DFT results

HSE gives Te on the O site (TeO) in monoclinic ZrO2 (P21/c) (charge -1, spin 1/2, on the O site with 3 Zr at a mean 2.09 Å, about C1 symmetry, nucleus: O with 4 Zr at 2.11 to 2.28 Å, 2.11 Å from the atom with the most spin) a smallest-magnitude principal value of the ¹⁷O hyperfine tensor of 6.90 MHz, a ¹⁷O A-tensor eigenvalue of intermediate magnitude of 10.2 MHz, a largest-magnitude principal value of the ¹⁷O hyperfine tensor of -11.1 MHz and a core-polarisation term of the isotropic ¹⁷O HFCC of 2.70 MHz.
HSE gives the complex formed by C on the O site and Ti on the Hf site (CO–TiHf) in polar orthorhombic HfO2 (Pca21) (charge +1, spin 1/2, on the O site with 3 Hf at a mean 2.10 Å, about C1 symmetry, nucleus: O with 2 Hf at 2.03 to 2.08 Å and 1 Ti at 2.17 Å, 2.78 Å from the atom with the most spin) (remark: this charge is never the stable one; the electron may be partly the host's own) a smallest-magnitude principal value of the ¹⁷O hyperfine tensor of -4.01 MHz, a ¹⁷O A-tensor eigenvalue of intermediate magnitude of -4.11 MHz, a largest-magnitude principal value of the ¹⁷O hyperfine tensor of -14.2 MHz and a core-polarisation term of the isotropic ¹⁷O HFCC of 2.33 MHz.